near-interface oxygen vacancy in a-HfO2/a-In2O3, distance to interface 2 = 0.5 Å, in a-In2O3, nearest neighbors 1 × Hf, 2 × In by HSE06 hybrid DFT (remark: one site in one model; one charge is only metastable; the glass itself may hold the carrier; this method missed its lab check; includes rebonding) -> vertical level above valence band of amorphous In2O3 (charge 0 to +1) 1.40 eV, relaxation energy after the vertical transition (charge 0 to +1) 0.99 eV, mass-weighted displacement ΔQ between the charge states (+1/0) 7.0 amu^½ Å